Simulation summary

Within r2SCAN, with independent particles, Pt3Bi2Se2 [I213] is found to have an imaginary part of the film's refractive index at 193 nm of 1.89, a film RI at 193 nm of 1.51 and a thickness needed to block 193 nm light to OD 3 of 58 nm.
Within r2SCAN+rVV10 with the gap of HSE06, with independent particles, rucklidgeite (PbBi2Te4) is found to have an imaginary part of the film's refractive index at 193 nm of 1.02 and a film RI at 193 nm of 1.22.
PbGeS2 [No. 26] was studied in r2SCAN+rVV10 with the gap of HSE06, with independent particles, where its imaginary part of the film's refractive index at 193 nm equals 2.52 and its film RI at 193 nm equals 1.63.
Ba2NiRuO6 [No. 164] was studied in r2SCAN, with independent particles, where its imaginary part of the film's refractive index at 193 nm equals 0.77, its film RI at 193 nm equals 1.68 and its thickness needed to block 193 nm light to OD 3 equals 139 nm.
Within r2SCAN, with independent particles, WMo [Fd-3m] is found to have an imaginary part of the film's refractive index at 193 nm of 3.34, a film RI at 193 nm of 1.19 and a thickness needed to block 193 nm light to OD 3 of 32 nm.
parkerite-type Pd3Bi2Se2 was studied in r2SCAN, with independent particles, where its imaginary part of the film's refractive index at 193 nm equals 1.69, its film RI at 193 nm equals 1.33 and its thickness needed to block 193 nm light to OD 3 equals 65 nm.
Within r2SCAN+rVV10 with the gap of HSE06, with independent particles, perovskite rubidium manganese fluoride is found to have an imaginary part of the film's refractive index at 193 nm of 0.03 and a film RI at 193 nm of 1.70.
Within r2SCAN, with independent particles, hexagonal close-packed zirconium is found to have an imaginary part of the film's refractive index at 193 nm of 2.12, a film RI at 193 nm of 0.70 and a thickness needed to block 193 nm light to OD 3 of 55 nm.